Calculated properties

Si(100)-p(2×2) (clean, buckled dimers), surface Si atom (bonded to 3 Si, and to O of the adsorbate; 0.7 Å below the adsorbate-free surface's top heavy atom) beside intact adsorbed SOCl2, coverage 0.85 × 10¹⁴ cm⁻² by HSE06 ΔSCF on r²SCAN+rVV10 geometries (remark: its lab check passed, but had no case like this; at best metastable, as a reacted form is lower; a bond of the surface opens) => Si 2p3/2 BE (vs. E_vac of the adsorbate-free surface, one-point calibration to experiment) 105.50 eV, Si 2p3/2 chemical shift referenced to the substrate's own Si 2p3/2 line 1.21 eV
SiO2 (amorphous, dried, strained and exposed Si, free OH: 1.4/nm²), surface Si atom (bonded to 3 O, and to O of the adsorbate; 1.0 Å below the adsorbate-free surface's top heavy atom) beside reacted acetic acid (split into C2H3O2 (on Si) and H (on O)), coverage 0.69 × 10¹⁴ cm⁻² by HSE06 ΔSCF on r²SCAN+rVV10 geometries (remark: its lab check passed, but had no case like this; one small patch, and a learned potential made the glass; the surface is metastable, as it has a lower form; other products may be lower) => Si 2p3/2 BE (vs. E_vac of the adsorbate-free surface, one-point calibration to experiment) 109.65 eV, Si 2p3/2 chemical shift referenced to the substrate's own Si 2p3/2 line 0.80 eV